Computed values

Task: estimate the r2SCAN result for a W2Si(312) slab (I4/mcm).
Answer: specific surface energy 2.7 J m⁻²

Q: What does r2SCAN, harmonic give for Cu2ZnSnSe2S2 (Fmm2)?
A: The softest optical mode frequency at the Γ point (r2SCAN, negative for an unstable mode) is 64 1/cm, the highest q = 0 phonon frequency from the analytic part of the r2SCAN dynamical matrix is 316 1/cm, the lowest r2SCAN vibrational frequency among modes that double the unit cell (negative for an imaginary mode) is 46 1/cm, the maximum phonon frequency (r2SCAN) is 328 1/cm, the ⟨ωph⟩ (r2SCAN) is 169 1/cm and the upper edge divided by lower edge of the lowest-frequency gap in the r2SCAN phonon spectrum (set to 1 without a gap) is 1.04.

Task: estimate the LDA result for the (111) surface of Hf2Si (I4/mcm).
Answer: specific surface energy 2.6 J m⁻²

Q: What does r2SCAN give for the (001) surface of Nb36CrSi23 (Pmm2)?
A: The specific surface energy is 2.4 J m⁻².

Q: What does DD-r2SCANH with spin-orbit coupling give for ordered MgTe0.5Se0.5 (R3m)?
A: The lowest direct band-to-band transition energy minus band gap in DD-r2SCANH is 0.00 eV.

Task: estimate the r2SCAN result for SrCu4Si (Cmmm).
Answer: average formation energy E_f for a vacancy set 1.07 eV

Task: estimate the PBE0 result for Ba3ZnNb2O9 (P-3m1).
Answer: calculated band gap 5.2 eV

Q: What does r2SCAN+rVV10 give for the (10-1) surface of Sb2F7 (P21/m)?
A: The specific surface energy is 0.3 J m⁻².

Q: What does r2SCAN+rVV10 give for BaInBi (Pnma)?
A: The crystal density is 6.78 g/cm³, the ΔE vs. competing phases is 4 meV/atom, the cohesive energy is 3.28 eV per atom and the electronic density of states at the Fermi level N(EF) is 0.14 per eV per atom.

Q: What does r2SCAN give for a Zr4Co3Ni(211) slab (Im-3m)?
A: The specific surface energy is 2.1 J m⁻².

Task: estimate the r2SCAN+rVV10 result for orthorhombic AgAlO2.
Answer: total magnetic moment per atom 0.0 μB per atom

Q: What does r2SCAN+rVV10 give for RuIn7Ga8Sb16 (I-42m)?
A: The average volume per atom is 31 Å³ per atom.

Q: What does r2SCAN give for dolomite-type BaSn(BO3)2?
A: The depth of the in-gap state of the self-trapped hole is 2.26 eV and the hole self-trapping energy is 0.89 eV.

Task: estimate the PBEsol result for a V6Si5(110) slab (Ibam).
Answer: electron work function 4.9 eV

Task: estimate the r2SCAN result for Ta2Ge (I4/mcm).
Answer: shear modulus of elasticity 97 GPa and Young's modulus 254 GPa

Task: estimate the LDA result for La2Th2C3 (R-3m) (compare: elements).
Answer: volume in the local-density approximation 21.80 Å³ per atom and E_form calculated within the LDA -0.186 eV per atom

Task: estimate the r2SCAN result for an Al4Si(121) slab (I4/m).
Answer: r²SCAN adsorption energy of O -2.025 eV

Q: What does r2SCAN+rVV10 give for Ag2CdGeTe2Se2 (C2)?
A: The crystal density is 5.86 g/cm³, the ΔE vs. competing phases is 32 meV/atom and the cohesive energy is 3.00 eV per atom.

Q: What does r2SCAN give for a neutral Ga vacancy in Sc3GaO (Pm-3m)?
A: The total magnetic moment change ΔM upon vacancy formation is 0.00 Bohr magnetons.

Task: estimate the r2SCAN result for an Y3Ge7(061) slab (Cmmm).
Answer: electron work function 4.0 eV

Q: What does r2SCAN give for a BaMgO2(11-21) slab (P3_121)?
A: The specific surface energy is 1.1 J m⁻².

Task: estimate the r2SCAN result for a CaGe(PO4)2(100) slab (C2/c).
Answer: specific surface energy 0.9 J m⁻²

Task: estimate the r2SCAN result for Mn4Fe3Al (Pmmm) (remark: the magnetic order is undecided).
Answer: total magnetic moment per atom 0.0 μB per atom

Q: What does r2SCAN give for a VMo4Si3(112) slab (I4/mcm)?
A: The specific surface energy is 2.6 J m⁻².